Simulation summary

DFT (PBEsol) run on Mg diffusion along the Σ11 symmetric tilt grain boundary of fcc Rh with boundary plane (113) and tilt axis [11̄0] (remark: the same calculation in r2SCAN missed its lab check) finished: activation energy including any defect formation (along [1-10]) = 2.66 eV, activation energy including any defect formation (along [33-2]) = 3.53 eV, activation energy in the easiest direction minus the bulk's = -1.26 eV, activation energy in the easiest direction minus the bulk's, plus the segregation energy = -1.49 eV